Calculated properties

Q: What does ωB97M-V/SMD//B3LYP-D4 give for the intermediate in the aqueous cleavage of the Si-H bond of Si(SiH3)3-H (a cluster model of silicon) by F⁻ (4 further explicit waters, etchant at 1 mol/L, associative path; at this point: adduct)?
A: The bond order (Wiberg) of the Si–H linkage to the departing fragment is 0.92, the central Si atomic charge (IAO) is 0.28 e, the q_IAO(leaving H) is -0.14 e and the Si–F Wiberg index for the newly created bond is 0.21.

Task: estimate the ωB97M-V/SMD//B3LYP-D4 result for the first transition state in the aqueous cleavage of the Si-H bond of Si(SiH3)F2-H (a cluster model of silicon) by water (helped by H3PO4) (3 further explicit waters, etchant at 1 mol/L, associative path; at this point: Si-O forms and H transfer).
Answer: bond order (Wiberg) of the Si–H linkage to the departing fragment 0.87, central Si atomic charge (IAO) 1.30 e, q_IAO(leaving H) -0.20 e and Wiberg bond index of the forming Si–O bond 0.43